DFT results

crystal, case, method, remark, result
unsupported 2-cation-layer HfO2 (110) slab cleaved from the tetragonal P42/nmc phase, "top and bottom surfaces each with 2 H2O added per 26 Å², Miller indices of the 3.6 × 3.6 × 5.2 Å cell", r2SCAN+rVV10, not checked against measurements; sensitive to the arrangement of H; the k-mesh can miss a band edge, depth of the bulk conduction band minimum below the mean vacuum level of the two faces 0.62 eV
a free-standing (001) film of 2 cation layers cut from polar orthorhombic (Pca21) ZrO2, "polar axis c, with 1 × (OH⁻ added on the positive face and H⁺ added on the negative face) per 27 Å² cell", one-shot HSE06 on r2SCAN+rVV10 orbitals and geometries, not checked against measurements; it may have no barrier to the lower form; sensitive to the arrangement of H; only metastable; the k-mesh can miss a band edge, "bulk-referenced electron affinity (positive polarization face) 2.06 eV; electron affinity E_vac − E_C (bulk E_C, surface with negative bound polarization charge) 1.77 eV"